{"compound": "Mn2Fe5Ni", "space_group": "P4mm", "method": "MACE-MPA-0 (machine-learned potential)", "remark": "without LO-TO splitting", "highest zone-center phonon [cm⁻¹]": 229}
{"compound": "ordered MgGeP₁.₅As₀.₅", "space_group": "C2", "method": "PBEsol+D3", "remark": "doubtful: it includes the strain energy of another functional's geometry", "formation energy [eV per atom]": -0.31}
{"compound": "Ca3Zn2Ga", "space_group": "P-3m1", "method": "OFR2", "remark": "doubtful: it includes the strain energy of another functional's geometry", "formation energy [eV per atom]": -0.29}
{"compound": "Zr2CoNiSi2", "space_group": "C2/m", "method": "HSE06", "volume [Å³ per atom]": 14.6}